| Formula | Space group | Method | Remark | net magnetization [μ_B/atom] |
|---|---|---|---|---|
| U3Ni3Sb4 | I-43d | DFT-PBE | - | 0.6 |
| PtBeTe3 | R-3, no. 148 | r2SCAN+rVV10 | - | 0.0 |
| MgLi2GeO4 | I-4m2, no. 119 | DFT-r2SCAN | - | 0.0 |
| Sn3Ru7Ti5 | P3m1, no. 156 | DFT-r2SCAN | - | 0.0 |
| NiHf5TmTe2 | Amm2, no. 38 | DFT-r2SCAN | 4f moments left out | 0.0 |
| SnZrCd2O6 | R3, no. 146 | DFT-r2SCAN | - | 0.0 |
| RhAgCs2Cl6 | Fm-3m, no. 225 | r2SCAN+rVV10 | - | 0.0 |
| CrSrO2 | Amm2, no. 38 | DFT-r2SCAN | - | 0.0 |
| LuB2C | Pbam, no. 55 | DFT-r2SCAN | - | 0.0 |
| Ni2OsC6N6 | P-31m, no. 162 | DFT-PBEsol | - | 0.0 |
| AlCsGeSi4 | I-4m2, no. 119 | DFT-r2SCAN | - | 0.0 |
| Bi4Mg3Li6 | R3m, no. 160 | DFT-r2SCAN | - | 0.0 |
| TlP4Cl | P21/m, no. 11 | r2SCAN+rVV10 | - | 0.0 |
| FeCuCl6 | R3, no. 146 | r2SCAN+U | - | 0.0 |
| WBeN2 | Pbca, no. 61 | r2SCANh | - | 0.0 |
| LaAsTe | Pnma, no. 62 | DFT-PBE | - | 0.0 |
| TlRbBr3 | P4mm, no. 99 | r2SCAN+rVV10 | - | 0.0 |
| TaScO4 | P-1, no. 2 | DFT-r2SCAN | - | 0.0 |
| Th2KS4Cl | I4/mcm, no. 140 | HSE06+D3 | - | 0.0 |
| MnCrAsO6 | P312 | DFT-r2SCAN | - | 0.0 |
| PdF2 | I41/amd, no. 141 | PBE0 | - | 0.0 |
| AlPdKCl6 | P-1, no. 2 | r2SCAN+rVV10 | - | 0.0 |
| Mg2Gd3Na3S8 | C2/m, no. 12 | DFT-PBE | - | 0.0 |
| H6P2O5Cl2 | P1, no. 1 | r2SCAN+D4 | - | 0.0 |